DFT results

Crystal & Space group & Method & Result \\
\hline
Ca$_2$CN$_2$Cl$_2$ & C2/m, #12 & hybrid DFT (HSE06) & computed least direct gap 6.13 eV \\
Y3CuAs2O2 & P21/m & r2SCAN+rVV10 & density 5.94 g/cm³; energy above competing phases 65 meV/atom; cohesive energy 5.96 eV/atom; states at Fermi level 0.07 per eV per atom \\